DFT results

Q: What does r²SCAN ΔSCF on r²SCAN+rVV10 geometries give for an F atom (bonded to Hf of the surface; F-surface Hf 1.97 Å) of reacted NF3 (split into NO (with O from the slab, on O) and 3 × F (on Hf)) on hydroxylated monoclinic HfO2(001) surface (7.6 bridging OH/nm²) (surface coverage 0.95 nm⁻²) (remark: its lab check passed, but had no case like this; other products may be lower)?
A: The F 1s core ionization energy (relative to the vacuum level of the surface with no adsorbate, calibrated using one experimental peak) is 688.60 eV.